Simulation summary

Ti2RuNi2Al5 (P4/mmm, no. 123) by vdW-DF2 -> density of states within about 0.2 eV of the Fermi level 0.620 states/eV per atom
LaRuC2 (Amm2, no. 38) by vdW-DF -> density of states within about 0.2 eV of the Fermi level 0.428 states/eV per atom, mean Fermi velocity 3.636 10⁵ m/s
TiGaO3 (R3c) by v2-sregTM -> density of states within about 0.2 eV of the Fermi level 0.610 states/eV per atom, spin polarisation near the Fermi level 99.58 %, largest spin moment on one atom 0.862 μB
Ce2N2Cl5 (Cmmm), at 2 GPa by optB88-vdW (remark: doubtful: the run may have ended in a false, metastable or unconverged electronic or spin state) -> density of states within about 0.2 eV of the Fermi level 1.815 states/eV per atom